{"compound": "RuCu3", "space_group": "P4/mmm", "method": "LDA+SOC", "computed Eg [eV]": 0.0}
{"compound": "tetragonal MnS (manganous sulfide)", "space_group": "I4̄m2", "method": "HSE06", "computed Eg [eV]": 3.4}
{"compound": "sphalerite (zinc monosulfide)", "system": "+2% strain along [111], no Poisson relaxation", "method": "HSE06@PBE", "computed Eg [eV]": 3.2, "measured": "unstrained ZnS (sphalerite, F-43m): band gap = 3.54 eV (298 K)"}
{"compound": "tetragonal LiMgF₂", "space_group": "P4/mmm", "system": "at p = 10 GPa", "method": "PBEsol", "computed Eg [eV]": 0.0}